First-principles data

the ScAuIn (10-10) surface (P-62m, #189) (film thickness 4.4 Å) was studied in r2SCAN+SOC, where its work function equals 4.07 eV.

Sn substituting for Sc (15-fold site) in Sc5Si3 (P63/mcm) (1 in 20) was studied in DFT-HSE06, where its D(E) averaged from about 0.4 eV below to about 0.4 eV above EF equals 0.436 states/eV per atom.

Within HSE12s, trigonal Na3InCl6 (P-31c) is found to have a calculated lowest direct bandgap of 5.567 eV.

the SrCaNI (11-20) surface (R-3m, #166) (film thickness 3.9 Å) was studied in HISS (remark: doubtful: it includes the strain energy of another functional's geometry), where its surface energy σ equals 0.36 J m⁻².

the Pt5Al (10-10) surface (P-62m, #189) (film thickness 4.1 Å) was studied in DFT-HSE06 (remark: doubtful: it includes the strain energy of another functional's geometry), where its surface energy σ equals 2.10 J m⁻².

Within DFT-r2SCAN, the KLiS (100) surface (P4/nmm, #129) (film thickness 17.1 Å) is found to have an EA of 1.17 eV.

the Ti2CSb (11-20) surface (P6_3/mmc, #194) (film thickness 8.0 Å) was studied in DFT-PBEsol, where its work function equals 4.14 eV.

the MgLaAu4Zn2 (10-10) surface (R-3m, #166) (film thickness 6.4 Å) was studied in r2SCAN+SOC (remark: doubtful: it includes the strain energy of another functional's geometry), where its surface energy σ equals 1.03 J m⁻².

the Ca2Zr3O8 (100) surface (C2/m, #12) (film thickness 10.5 Å) was studied in DFT-HSE06, where its calculated lowest direct bandgap equals 4.790 eV.

Within DFT-r2SCAN, a neutral zirconium-on-zinc antisite defect in Zr5ZnSb3 (P6_3/mcm, #193) (supercell of 36 atoms) is found to have a D(E) averaged from about 0.4 eV below to about 0.4 eV above EF of 0.567 states/eV per atom.

A neutral aluminum-site vacancy (13-fold site) in Ir3PtAl4 (P4/mmm, #123) (supercell of 32 atoms) was studied in DFT-HSE06, where its D(E) averaged from about 0.4 eV below to about 0.4 eV above EF equals 0.203 states/eV per atom.

Within DFT-HSE06, a (010)-cut slab of Cs4RuO4 (thickness ≈ 13 Å, indices referred to the ordered cell, S substituted for the outermost O) (remark: doubtful) is found to have an EA of 2.13 eV.

A substitutional lithium impurity at the calcium site in Ca2RuZn3 (R-3m, #166) (1/8 substitution) was studied in DFT-r2SCAN, where its substitution energy equals 0.18 eV.

Within DFT-r2SCAN, the (001) surface of TaSi (P213) (10.0 Å film) is found to have a mean nearest-neighbor separation of 2.584 Å, a z_max − z_min of the slab's atomic positions of 8.281 Å and a minimum distance between any two atoms of 2.559 Å.

Sc3AgAl3Ge2 (P-62m, #189) was studied in vdW-DF3-opt2, where its D(E) averaged from about 0.2 eV below to about 0.2 eV above EF equals 0.563 states/eV per atom.

the CoNi4 (001) surface (I4/m, #87) (film thickness 6.9 Å) was studied in mBEEF, where its work function equals 4.77 eV.

The (010) surface of LaSbP2 (Cm) (11.9 Å film) was studied in LAK, where its valence band maximum below the vacuum level equals 4.53 eV.

An isolated sheet of HfZrSnSe6 was studied in DFT-HSE06, where its valence band maximum below the vacuum level equals 6.44 eV.

Within r2SCAN+SOC, the (10-10) surface of Ca3PtAl3Sn2 (P-62m) (18.8 Å film) is found to have a work function of 3.32 eV.

Within PBEsol+DMFT, ScFe2Pt9 (P4/mmm) (remark: not the ground state) is found to have a largest screened d-shell local moment in the paramagnetic phase of 2.921 μ_B and an instantaneous d-shell moment (maximum over sites) of 3.054 μ_B.

Within DFT (LDA), the RuIr4 (10-11) surface (R-3m, #166) (film thickness 4.7 Å) (remark: doubtful: it includes the strain energy of another functional's geometry) is found to have a surface energy σ of 3.72 J m⁻².

CuSn4 (P4/nbm) was studied in DFT-r2SCAN, where its atomic volume equals 24.2 Å³/atom.

Within DD-PBE0, Pb7Se4Te3 (Immm) is found to have a calculated largest energy gap near the Fermi level of 0.648 eV and a calculated HOMO-LUMO gap of 0.648 eV.

Within DFT-PBEsol, a substitutional bismuth impurity at the molybdenum site in W3MoCrN5 (P3m1, #156) (1/4 substitution) is found to have a substitution energy of 4.59 eV.